La4Zn4Si3Ge (Imm2, orthorhombic) by PET-OMAD-S (machine-learned potential) → incompressibility 76 GPa
intermetallic TiTaFeCo (F-43m, cubic) by PBEsol → incompressibility 215 GPa
Zr2Pt12CuAg (I4/mmm) by EAM (force field) → incompressibility 192 GPa
Ag2ClI (I-42d, tetragonal) by PBEsol → incompressibility 36 GPa
intermetallic ZrPd2Al5 (I4/mmm, tetragonal) by PBEsol → incompressibility 129 GPa
CsHSe (P21/m, monoclinic) by MACE-MPA-0 (machine-learned potential) → incompressibility 12 GPa
intermetallic Pd5Ag7 (C2/m, monoclinic) by SevenNet-0 (machine-learned potential) → incompressibility 110 GPa
Hf6FeSn2 (P-62m) by PET-OMat-S (machine-learned potential) → incompressibility 113 GPa
intermetallic Ni4CuRhAl8 (Cmmm, orthorhombic) by PET-OMat-S (machine-learned potential) → incompressibility 108 GPa
SiC2N4 (Pn-3m, cubic) by MACE-MPA-0 (machine-learned potential) → incompressibility 113 GPa
Ti4VAl (Amm2) by PET-MAD-S 1.6 (machine-learned potential) → incompressibility 112 GPa
SrCa3SiGe (Pm, monoclinic) by PET-OMat-S+D3(BJ) (machine-learned potential) → incompressibility 37 GPa
Y3LuN2Bi2 (Imma) by MACE-MPA-0 (machine-learned potential) → incompressibility 72 GPa
intermetallic NbV3Au2 (Amm2, orthorhombic) by r2SCAN → incompressibility 190 GPa
Tl4NiPtBr8 (I4/mmm) by SevenNet-l3i5 (machine-learned potential) → incompressibility 12 GPa
TiSnSi2O8 (Pmmm, orthorhombic) by PBEsol → incompressibility 236 GPa